C5H6BrClN4 in #15 | r²SCAN+rVV10 shifted to the HSE06 gap | photon energy hν at the 1 per micron onset of direct absorption 4.33 eV | calculated excess of the optical onset over the energy gap 0.01 eV | photon energy hν at the 10 per micron onset of direct absorption 4.38 eV | absorption coefficient at 589 nm from direct transitions 0.00 per μm | limiting efficiency of a 0.5-micrometre-thick solar cell based on the direct absorption spectrum 0.0 %
BrCl2Cu2Rb in #11 | r²SCAN+rVV10 shifted to the HSE06 gap | photon energy hν at the 1 per micron onset of direct absorption 3.64 eV | calculated excess of the optical onset over the energy gap 0.38 eV | photon energy hν at the 10 per micron onset of direct absorption 4.83 eV | absorption coefficient at 589 nm from direct transitions 0.00 per μm | limiting efficiency of a 0.5-micrometre-thick solar cell based on the direct absorption spectrum 1.2 %
AgBF6Pb in #1 | r²SCAN+rVV10 shifted to the HSE06 gap | photon energy hν at the 1 per micron onset of direct absorption 5.31 eV | calculated excess of the optical onset over the energy gap 0.35 eV | photon energy hν at the 10 per micron onset of direct absorption 6.49 eV | absorption coefficient at 589 nm from direct transitions 0.00 per μm | limiting efficiency of a 0.5-micrometre-thick solar cell based on the direct absorption spectrum 0.0 %
C15H11Cl2NO4 in #2 | r²SCAN+rVV10 shifted to the HSE06 gap | photon energy hν at the 1 per micron onset of direct absorption 3.19 eV | calculated excess of the optical onset over the energy gap 0.38 eV | photon energy hν at the 10 per micron onset of direct absorption 4.38 eV | absorption coefficient at 589 nm from direct transitions 0.00 per μm | limiting efficiency of a 0.5-micrometre-thick solar cell based on the direct absorption spectrum 2.4 %
Br4NiRbTl in #11 | r²SCAN+U+rVV10 shifted to the HSE06 gap | photon energy hν at the 1 per micron onset of direct absorption 3.17 eV | calculated excess of the optical onset over the energy gap 0.14 eV | photon energy hν at the 10 per micron onset of direct absorption 3.89 eV | absorption coefficient at 589 nm from direct transitions 0.00 per μm | limiting efficiency of a 0.5-micrometre-thick solar cell based on the direct absorption spectrum 2.9 %
CeCl6MgRb in #163 | r²SCAN+U shifted to the HSE06 gap | photon energy hν at the 1 per micron onset of direct absorption 6.29 eV | calculated excess of the optical onset over the energy gap 1.44 eV | photon energy hν at the 10 per micron onset of direct absorption 7.90 eV | absorption coefficient at 589 nm from direct transitions 0.00 per μm | limiting efficiency of a 0.5-micrometre-thick solar cell based on the direct absorption spectrum 0.0 %
CeCl6Mg in #12 | r²SCAN+rVV10 shifted to the HSE06 gap | photon energy hν at the 1 per micron onset of direct absorption 2.94 eV | calculated excess of the optical onset over the energy gap 0.16 eV | photon energy hν at the 10 per micron onset of direct absorption 3.12 eV | absorption coefficient at 589 nm from direct transitions 0.00 per μm | limiting efficiency of a 0.5-micrometre-thick solar cell based on the direct absorption spectrum 5.2 %
Al2BaO8Si2 in #164 | r²SCAN shifted to the HSE06 gap | photon energy hν at the 1 per micron onset of direct absorption 6.92 eV | calculated excess of the optical onset over the energy gap 0.92 eV | photon energy hν at the 10 per micron onset of direct absorption 8.11 eV | absorption coefficient at 589 nm from direct transitions 0.00 per μm | limiting efficiency of a 0.5-micrometre-thick solar cell based on the direct absorption spectrum 0.0 %
Cl4K2Se in #139 | r²SCAN+rVV10 shifted to the HSE06 gap | photon energy hν at the 1 per micron onset of direct absorption 3.70 eV | calculated excess of the optical onset over the energy gap 0.40 eV | photon energy hν at the 10 per micron onset of direct absorption 4.72 eV | absorption coefficient at 589 nm from direct transitions 0.00 per μm | limiting efficiency of a 0.5-micrometre-thick solar cell based on the direct absorption spectrum 0.9 %
BeGdRbS3 in #63 | r²SCAN+rVV10 shifted to the HSE06 gap | photon energy hν at the 1 per micron onset of direct absorption 3.66 eV | calculated excess of the optical onset over the energy gap 0.14 eV | photon energy hν at the 10 per micron onset of direct absorption 4.05 eV | absorption coefficient at 589 nm from direct transitions 0.00 per μm | limiting efficiency of a 0.5-micrometre-thick solar cell based on the direct absorption spectrum 0.7 %
ClF3Ge in #4 | r²SCAN+rVV10 shifted to the HSE06 gap | photon energy hν at the 1 per micron onset of direct absorption 6.34 eV | calculated excess of the optical onset over the energy gap 0.05 eV | photon energy hν at the 10 per micron onset of direct absorption 7.65 eV | absorption coefficient at 589 nm from direct transitions 0.00 per μm | limiting efficiency of a 0.5-micrometre-thick solar cell based on the direct absorption spectrum 0.0 %
Cs3BiBr6 in P42/m | r²SCAN shifted to the HSE06 gap + SOC | photon energy hν at the 1 per micron onset of direct absorption 3.32 eV | calculated excess of the optical onset over the energy gap 0.08 eV | photon energy hν at the 10 per micron onset of direct absorption 3.35 eV | absorption coefficient at 589 nm from direct transitions 0.00 per μm | limiting efficiency of a 0.5-micrometre-thick solar cell based on the direct absorption spectrum 2.1 %